We ran r²SCAN+rVV10 on Cu<sub>2</sub>CdGeTe<sub>3</sub>Se (Cm, No. 8) and found that its E<sub>f</sub> is -0.24 eV/atom.

We ran r²SCAN+rVV10, from the optical spectrum on YTaGe (P4/nmm, No. 129) (wavelength: 800, thickness: 10) and found that its Drude plasma frequency is 3.71 eV.

When spinel tin nitride is calculated with r²SCAN+rVV10, the maximum acousto-optic figure of merit M<sub>2</sub> for longitudinal waves is 19.58 10⁻¹⁵ s³/kg, the maximum Brillouin figure of merit n⁷p²/(ρv) is 965 10⁻⁹ m² s/kg, the pressure dependence of the mean index of refraction d⟨n⟩/dP is -12.18 10⁻³ per GPa and the largest stress-optical coefficient is 6.40 per TPa.

We ran r²SCAN+U, with HSE06's ε∞ on ZnMnTi2O6 (R3) and found that its ε(0) is 22.6.

We ran r²SCAN+rVV10 on monoclinic RhBi<sub>2</sub> and found that its G-modulus is 46 GPa and its Young's modulus E is 119 GPa.

We ran r²SCAN on YAl3Ge3 (P63/mmc) and found that its cell volume per atom is 21.8 Å³/atom.

We ran r²SCAN on the (21-30) InAlO<sub>3</sub> surface (P6<sub>3</sub>/mmc, No. 194) and found that its specific surface energy is 1.44 J/m².

We ran strained cells' stresses (r²SCAN+rVV10) on ordered Mg<sub>0.5</sub>Zn<sub>0.5</sub>S (P-4m2, No. 115) and found that its longitudinal modulus C<sub>L</sub> as entered in AMSET is 105 GPa.